We ran transition-state theory on r2SCAN+rVV10 on the reaction Si-O + HBr → Si-Br + H-O of one molecule with one Si-O bond in SiO₂ in the amorphous state (at one 1.61 Å bond picked as typical, with the attacked Si bonded to 4 O, and the leaving O to 2 Si at an angle of 158° to the bond) (remark: not checked against measurements; a learned potential made the glass; rough, as the saddle's unstable mode wasn't resolved; no tunnelling or back reaction) and found that its base-10 logarithm of the ZPE-inclusive rate prefactor in s⁻¹ at 900 °C is 11.4. We ran transition-state theory on r2SCAN+rVV10 on the reaction Si-C + HF → Si-F + H-C of one molecule with one Si-C bond in a-SiCN:H with 21 at.% H (modeled as Si₄₆N₃₂C₂₆H₂₈) (at one 1.91 Å bond picked for a low product, with the attacked Si bonded to 2 N and 2 C, and the leaving C to 1 H and 3 Si at angles of 84°, 114° and 122° to the bond) (remark: not checked against measurements; the glass is a bond-switching model; no tunnelling or back reaction) and found that its base-10 logarithm of the ZPE-inclusive rate prefactor in s⁻¹ at 25 °C is 13.9, its base-10 logarithm of the ZPE-inclusive rate prefactor in s⁻¹ at 400 °C is 13.2 and its base-10 logarithm of the ZPE-inclusive rate prefactor in s⁻¹ at 900 °C is 13.0. When the reaction Si-N + H2S → Si-SH + H-N of one molecule with one Si-N bond in amorphous Si3N4 (at one 1.81 Å bond picked as typical, with the attacked Si bonded to 4 N, and the leaving N to 3 Si at angles of 114° and 125° to the bond) is calculated with transition-state theory on r2SCAN+rVV10 (remark: not checked against measurements; a learned potential made the glass; other bonds change too; the highest of 2 saddles; includes the molecule's move from another atom, where it may react more easily; a higher saddle may lie on the way; no tunnelling or back reaction), the base-10 logarithm of the ZPE-inclusive rate prefactor in s⁻¹ at 25 °C is 12.3, the log10 of the rate constant in s⁻¹ from the pre-reaction complex at 400 °C is 5.0, the base-10 logarithm of the ZPE-inclusive rate prefactor in s⁻¹ at 400 °C is 12.7, the log10 of the rate constant in s⁻¹ from the pre-reaction complex at 900 °C is 8.4 and the base-10 logarithm of the ZPE-inclusive rate prefactor in s⁻¹ at 900 °C is 12.9. When the reaction Si-N + CH3OH → Si-OCH3 + H-N of one molecule with one Si-N bond in a-SiCN:H with 39 at.% H (modeled as Si₃₆N₂₂C₂₈H₅₄) (at one 1.77 Å bond picked as typical, with the attacked Si bonded to 1 N and 3 C, and the leaving N to 3 Si at angles of 113° and 119° to the bond) is calculated with transition-state theory on r2SCAN+rVV10 (remark: not checked against measurements; the glass is a bond-switching model; no tunnelling or back reaction), the base-10 logarithm of the ZPE-inclusive rate prefactor in s⁻¹ at 25 °C is 14.6, the log10 of the rate constant in s⁻¹ from the pre-reaction complex at 400 °C is -1.8, the lg r at 400 °C (reaction frequency r per bond in s⁻¹, gas uptake equilibrated at 1 bar) is -7.6, the base-10 logarithm of the ZPE-inclusive rate prefactor in s⁻¹ at 400 °C is 13.5, the log10 of the rate constant in s⁻¹ from the pre-reaction complex at 900 °C is 4.4 and the lg r at 900 °C (reaction frequency r per bond in s⁻¹, gas uptake equilibrated at 1 bar) is -2.2.